{"compound": "non-crystalline In–Ga–Zn oxide with [In]:[Ga]:[Zn] = 1:2:1", "system": "Ga atom (bonded to 4 O; 3.18 Å from the defect) at an O vacancy holding two H (charge +2; as one H on metal and a hydroxyl; the missing O was bonded to 2 In, 1 Ga and 1 Zn; nearest metals Zn at 2.0 Å, Ga at 2.1 Å, In at 2.5 Å, In at 2.9 Å and Ga at 3.2 Å)", "method": "r²SCAN", "remark": "such values missed their lab check; a learned potential made the glass", "nuclear quadrupole coupling constant C_Q of ⁷¹Ga [MHz]": 14.5, "quadrupolar asymmetry": 0.54}
{"compound": "Si2N2O", "space_group": "Cmc21", "system": "interstitial H, charge +1, atom: Si with 1 O at 1.61 Å and 3 N at 1.70 to 1.83 Å, 2.2 Å from the defect", "method": "r²SCAN", "Si Bader charge q (ground state) [e]": 3.12, "Bader charge difference Δq of Si (defective minus pristine crystal) [e]": -0.01}
{"compound": "layered hexagonal GaN doped with 41.7 cat% Sc, held flat", "system": "wz (0001) in-plane lattice, ε_∥ = +2%, 1 SQS, Ga₂₈Sc₂₀N₄₈", "method": "r²SCAN", "remark": "not checked against measurements", "total energy relative to the wurtzite-structure film [meV per formula unit]": 167.8}
{"compound": "non-crystalline In–Ga–Zn oxide with [In]:[Ga]:[Zn] = 3:1:2", "system": "In atom (bonded to 5 O; 3.78 Å from the defect) at an O vacancy (charge 0; the missing O was bonded to 1 In and 3 Zn; nearest metals In at 1.7 Å, Zn at 2.0 Å, Zn at 2.3 Å, Zn at 2.5 Å and Zn at 3.4 Å)", "method": "HSE06 on r2SCAN geometries", "remark": "such values missed their lab check, which had only other elements; a learned potential made the glass; it may ionize in a larger cell", "indium-115 quadrupolar coupling C_Q [MHz]": 173}
{"compound": "a single Cu adatom on two layers of pseudomorphic Ta on Mo(110)", "method": "r2SCAN+rVV10", "remark": "the added element's arrangement is assumed", "d_min(adatom–Ta) at the saddle point of the lowest-energy hopping path [angstrom]": 2.52, "height above the topmost atom of the clean surface at the saddle point of the lowest-barrier hop [angstrom]": 2.06, "Bader charge at the saddle point of the lowest-barrier hop [e]": -0.34, "magnitude of the adatom's Hirshfeld spin moment at the transition state of the lowest-barrier hop [μ_B]": 0.00}
{"compound": "TiAl₃", "space_group": "I4/mmm, No. 139", "system": "(112) slab, axes: 3.8 × 3.8 × 8.6 Å", "method": "rev-vdW-DF2", "remark": "not checked against measurements", "surface energy [J/m2]": 1.67}
{"compound": "polar orthorhombic (Pca21) Hf0.5Zr0.5O2 with Ga on 12.5% of the cation sites and Nb on 12.5% of the cation sites", "system": "stress-free, one quasi-random Hf12Zr12Ga4Nb4O64 cell, uniform polarization reversal with the polar and spacer layers swapping roles", "method": "r2SCAN+rVV10", "average relative displacement of anions and cations on polarization reversal [angstrom]": 0.447, "effective anion charge averaged over the switching path [e]": -1.95}
{"compound": "butanal adsorbed on Co(0001), with a full layer of H in fcc hollows", "system": "coverage 1.19 per nm², reacted: C4H9O (with H from the surface, on Co)", "method": "r2SCAN+rVV10", "remark": "not checked against measurements; other products may be lower", "reaction energy for chemisorption from the gas, with reaction at the surface (negative = exothermic) [eV]": -1.23}
{"compound": "ZrAl₃", "space_group": "I4/mmm, No. 139", "system": "off-center F on the Al site, 4e sublattice of Al, Strukturbericht D0_23", "method": "RPBE + defect scattering theory", "remark": "not checked against measurements", "Tr(Δρ_0)/(3c) (c → 0) [μΩ cm per at.%]": 32.6}
{"compound": "wurtzite GaN", "space_group": "P63mc", "system": "Ni on Ga's site, neutral, 3 unpaired electrons, 1e20 defects/cm³", "method": "HSE06 (partly with r2SCAN force constants) + T-matrix and Boltzmann transport", "remark": "the same calculation in r2SCAN missed its lab check; leaves out scattering by the defect's spin or reorientation", "lattice thermal conductivity perpendicular to the c axis at 300 K [W/(m K)]": 225, "lattice contribution to the thermal conductivity in the c direction at 300 K [W/(m K)]": 218}
{"compound": "sulfur replacing nickel at a Σ5 (210)[001] symmetrical tilt boundary in CsCl-structured NiAl", "system": "solute coverage 5.45 atoms/nm²", "method": "PBEsol + Landauer transport", "remark": "the same calculation in r2SCAN missed its lab check on pure metals' clean boundaries; the solute changed the boundary's structure; may not be converged", "solute-induced increase in specific grain boundary resistance [fΩ m²]": 0.928, "Sharvin-corrected specific resistance [fΩ m²]": 1.71, "mean reflection coefficient for electrons [%]": 63.6, "G/A (Landauer) [×10¹⁵ S/m²]": 0.3718}
{"compound": "OH adsorbed on hydroxylated monoclinic HfO2(001), with 7.6 bridging OH per nm²", "system": "intact molecule, surface coverage 0.95 nm^-2", "method": "RPBE-D3//r2SCAN+rVV10", "remark": "not checked against measurements", "adsorption energy, negative when adsorption is favourable [eV]": -1.34}
{"compound": "SiFCl⁻ formation by electron attachment to gas-phase SiHFCl with loss of a neutral hydrogen atom", "method": "r2SCAN-D4//ωB97X-D3(BJ)", "remark": "not checked against measurements", "thermodynamic threshold (T = 0 K) [eV]": 1.17}
{"compound": "a free-standing (001) film of 6 cation layers cut from polar orthorhombic (Pca21) Hf0.5Zr0.5O2", "system": "polar axis c, Hf and Zr in alternate planes, 1×2 cell, with 2 × (OH⁻ added on the positive face and H⁺ added on the negative face), doped with 1 La for Hf and 1 interstitial H per 53 Å² cell, dopants in the middle layers", "method": "one-shot HSE06 on r2SCAN+rVV10 orbitals and geometries", "remark": "not checked against measurements; includes a lasting rearrangement of the host", "solution energy relative to hexagonal La₂O₃, H₂O and monoclinic HfO₂ [eV per La]": 0.135}
{"compound": "clean Ru(0001) surface", "system": "reaction HfCp(NMe2)3 → C11H22HfN3* + H* (by C-H scission; HfCp(NMe2)3 = (cyclopentadienyl)tris(dimethylamido)hafnium) at a full inhibitor layer of C6H6 (bound by C6H6 → C6H6*; 2.5 per nm²), 10 Pa gas pressure, 1.57 nm² cell", "method": "transition-state theory on rev-vdW-DF2//r2SCAN+rVV10", "remark": "not checked against measurements; assumes that the H is carried off; includes a rearrangement of the surface; the inhibitors move aside, over an unknown barrier; with estimated vibrations", "log10 of the net rate per site in s⁻¹ at 150 °C, ignoring competing reactions": -18.0, "log10 of the net rate per site in s⁻¹ at 250 °C, ignoring competing reactions": -15.9, "log10 of the net rate per site in s⁻¹ at 350 °C, ignoring competing reactions": -14.4}
{"compound": "ScAl₃", "space_group": "Pm-3m, No. 221", "system": "γ-line for a rigid shift of 1/2[110] on the (001) plane, cut between adjacent atomic planes with a spacing of 2.04 Å", "method": "PBEsol on r2SCAN geometries", "remark": "not checked against measurements", "unstable SFE with out-of-plane relaxation only [mJ/m²]": 1081, "generalised stacking fault energy at complete slip, with relaxation restricted to the normal direction [mJ/m²]": 335}
{"compound": "interstitial nitrogen at the coincidence-lattice interface between Si-terminated NiSi₂(111) and Si-terminated 3C-SiC(111)", "system": "1 solute per 1.13 nm², 9:13 surface unit cell match, twist angle 13.9°, SiC strain 2.9% and 2.9%", "method": "RPBE", "remark": "the same calculation in r2SCAN missed its lab check; an idealized interface, with no sites tried inside the SiC; the conductor would break within itself first; includes a transfer of charge that parted faces wouldn't have", "ΔW_sep per solute atom (Rice-Wang), solute on the SiC fracture surface, negative for embrittlement [eV]": -0.76}
{"compound": "reaction chain-C6* → 2 CCC* on Si-terminated PtSi(011) (axes b < a < c)", "system": "chain-C6: a chain of bare carbon atoms", "method": "harmonic transition-state theory on r2SCAN+rVV10//rev-vdW-DF2", "remark": "the same calculation in rev-vdW-DF2 missed its lab check on barriers; the surface itself rearranges", "log10(k_rev/s⁻¹) at 300 °C, per site at unit coverages": 5.1}
{"compound": "ZnGaInO₄", "space_group": "P2/m, No. 10", "system": "Nᵢ, Ga and Zn ordered in rows, charge +2, C1 symmetry, local vibrational mode: the highest of 3 found about its light atoms", "method": "PBEsol at r2SCAN's lattice", "remark": "its lab check passed, but had no case like this; further local modes may be missing", "harmonic vibrational frequency [1/cm]": 1154}
{"compound": "CoSi thermal ALD with alternating Co(CH₂CHCH₂)(CO)₃ and SiH₃Cl pulses, Co(CH₂CHCH₂)(CO)₃ first, on CoSi(100) with mixed Co–Si termination", "system": "doses: 10 Pa for 2 s then 100 Pa for 10 s, with 5 s purges", "method": "a mean-field microkinetic model on r2SCAN+rVV10//rev-vdW-DF2 (worse than guessing on published processes)", "remark": "this model missed its lab check; growth from the precursor alone may be false; the model has no sink for the precursor's carbon, so any that stays limits growth; the slab's lower magnetic state isn't used; no growth of CoSi, with solid SiC favoured; that may be false, as this functional puts deposition too far uphill; not yet steady", "net GPC (Co, 200 °C) [atoms/nm²]": 0.0082, "net GPC (Si, 200 °C) [atoms/nm²]": 0.016}
{"compound": "acetylacetone (enol) adsorbed on amorphous Al2O3 with 7.2 OH per nm²", "system": "intact molecule, surface coverage 0.90 nm^-2", "method": "r2SCAN+rVV10", "remark": "one small patch, and a learned potential made the glass; the surface is metastable, as it has a lower form", "d_min(O_ads-Al_surf) [angstrom]": 1.96, "smallest H-acceptor separation among surface-donated O-H···O hydrogen bonds [angstrom]": 1.97}
{"compound": "Mg substituting for Co at the Σ11 (113)[1-10] symmetric tilt grain boundary in fluorite CoSi2", "system": "1.07 solute atoms per nm²", "method": "r²SCAN", "nearest-neighbour Mg–Si spacing (minimum) [angstrom]": 2.50, "nearest-neighbour Mg–Co spacing (minimum) [angstrom]": 2.60, "expansion normal to the boundary relative to the clean boundary [angstrom]": 0.02}
{"compound": "gaseous CH⁺", "system": "singlet, cation of: methylidyne", "method": "ωB97X-D3(BJ)", "Hirshfeld atomic charge of C [e]": 0.79, "Hirshfeld atomic charge of H [e]": 0.21}
{"compound": "clean (100)-oriented TiN surface", "system": "reaction Ru(EtCp)2 → C14H17Ru* + H* (by C-H scission, on the surface's metal atoms; Ru(EtCp)2 = bis(ethylcyclopentadienyl)ruthenium) at a full inhibitor layer of trimethoxy(propyl)silane (bound by Si(nPr)(OMe)3 → SiC5H13O2* + CH3O*; 1.7 per nm²), less one molecule per cell,, 1.78 nm² supercell", "method": "rev-vdW-DF2//r2SCAN+rVV10", "remark": "not checked against measurements; its electronic state is in doubt; other bonds change too", "E(adsorbed products) − E(separated reactants) [eV]": 0.35}